First-principles data

* Au2TlSb (P-6m2): GGA-PBEsol electron-phonon-coupling-weighted log-average phonon energy 6.0 meV, defect-free London length λL 38 nm, coherence length ξ of the defect-free superconductor 1269 nm, λ⟨ω²⟩ 37 meV²
* PdIn2Te3 (R-3m, #166): GGA-PBEsol electron-phonon-coupling-weighted log-average phonon energy 7.8 meV, defect-free London length λL 51 nm, coherence length ξ of the defect-free superconductor 283 nm, relative width of the superconducting gap distribution on the Fermi surface 37 %, λ⟨ω²⟩ 65 meV²
* TiMoB (Cmcm): GGA-PBEsol electron-phonon-coupling-weighted log-average phonon energy 30.5 meV, λ⟨ω²⟩ 429 meV²
* BaCa2PtAu3 (Imm2, #44): GGA-PBEsol electron-phonon-coupling-weighted log-average phonon energy 7.2 meV, λ⟨ω²⟩ 32 meV²
* HfZrB2 (Amm2, #38): GGA-PBEsol electron-phonon-coupling-weighted log-average phonon energy 25.2 meV, defect-free London length λL 48 nm, coherence length ξ of the defect-free superconductor 545 nm, relative width of the superconducting gap distribution on the Fermi surface 92 %, λ⟨ω²⟩ 559 meV²
* TaTc (Pm-3m, #221): GGA-PBEsol electron-phonon-coupling-weighted log-average phonon energy 21.2 meV, λ⟨ω²⟩ 74 meV², Bc(0 K) 0 mT
* La3Ga (Pm-3m, #221): GGA-PBEsol electron-phonon-coupling-weighted log-average phonon energy 6.7 meV, defect-free London length λL 75 nm, coherence length ξ of the defect-free superconductor 12 nm, relative width of the superconducting gap distribution on the Fermi surface 19 %, λ⟨ω²⟩ 115 meV²
* indium monotelluride-II: GGA-PBEsol electron-phonon-coupling-weighted log-average phonon energy 8.4 meV, defect-free London length λL 37 nm, coherence length ξ of the defect-free superconductor 561 nm, relative width of the superconducting gap distribution on the Fermi surface 29 %, λ⟨ω²⟩ 61 meV²